| formula | symmetry | system | functional | remark | ΔE_f [eV] |
|---|---|---|---|---|---|
| Zn2TiO4 | Imma | neutral Zn vacancy (6-fold site), 28-atom cell, from the pure elements | PBEsol | - | 4.58 |
| TaNbWMo | Cmm2 | neutral Nb vacancy, 36-atom supercell, elemental reference states | PBEsol | - | 3.88 |
| Hf₂Ta₂C₃N | Pmmm | neutral Hf vacancy (next to 6 C), 32-atom supercell, elemental reference states | r2SCAN | - | 5.71 |
| HfTa₅C₆ | P-3m1 | neutral antisite Ta on the Hf sublattice, 48-atom supercell, elemental reference states | HSE06 | doubtful: it includes the strain energy of another functional's geometry | 0.80 |
| GeSi₁₁C₂ | Cm | neutral C vacancy (site 1 of 2), 28-atom supercell, elemental reference states | SevenNet-l3i5 (machine-learned potential) | doubtful: a label or description may not fit the structure that was computed | 0.44 |
| MgPbSSe | P-6m2 | neutral S-on-Se antisite, 32-atom cell, from the pure elements | HSE06 | doubtful: it includes the strain energy of another functional's geometry | -0.11 |
| AlB₆P₅As₂ | Cm | neutral As vacancy (next to 1 B), 42-atom supercell, elemental reference states | r²SCAN-L | doubtful: it includes the strain energy of another functional's geometry | -1.66 |
| FeCo₃Ni₃ | P6₃/m | neutral antisite Ni on the Co sublattice, 28-atom supercell, elemental reference states | r2SCAN | - | -0.01 |
| BaPd₈P₂ | C2/m | neutral Pd vacancy (site 3 of 4), 33-atom supercell, elemental reference states | r2SCAN | - | 1.36 |
| Ti6PtGe2 | P-62m | neutral Ti-on-Ge antisite, 27-atom cell, from the pure elements | PET-OMat-S (machine-learned potential) | - | 2.35 |
| Li₃MgAl₄ | P-4m2 | neutral Mg vacancy, 32-atom supercell, elemental reference states | PBEsol | doubtful: it relaxed to a cell whose proportions differ from the given one's by over 8% | 0.13 |
| Ni₂Zr₃Ge₄ | C2/m | neutral Zr vacancy (8-fold site), 27-atom supercell, elemental reference states | SevenNet-0 (machine-learned potential) | - | 2.00 |
| Mg2Cd6S3Se5 | Cm | neutral Se-on-S antisite (site 3 of 3), 32-atom cell, from the pure elements | r2SCAN | - | 0.14 |
| NaBH₃ | P-1 | neutral H vacancy (site 3 of 3), 60-atom supercell, elemental reference states | r²SCAN+D3(BJ)-ATM | doubtful: it includes the strain energy of another functional's geometry | 1.82 |
| LaGaAl3 | I4mm | neutral Al vacancy (5-fold site), 45-atom cell, from the pure elements | PBEsol | - | 0.46 |
| SrIn₅ | F-43m | neutral antisite Sr on the In sublattice (6-fold site), In-rich limit, 24-atom supercell | r2SCAN | doubtful | 0.89 |